Simulation summary

Within PBE+D3(BJ), ordered Mg0.125Hg0.875O (P3m1, no. 156) (remark: doubtful: it includes the strain energy of another functional's geometry) is found to have an E_form of -0.64 eV/atom. ordered Ga0.4Al0.6P0.6As0.4 (R3m, no. 160) ([0001] axis strained by +2.25%, remaining dimensions unchanged) was studied in PBE+D3(BJ), where its theoretical band gap E_g equals 1.05 eV. Within LDA, GeSn2N4 (P2_1/m, no. 11) is found to have an electron effective mass of 0.13 mₑ. ordered Sn0.2Ge0.1Si0.7 (R3m, no. 160) (under biaxial strain of +1.5% in the (0001) plane) was studied in PET-OMAD-S (machine-learned potential), where its cell volume per atom equals 23.4 Å3/atom.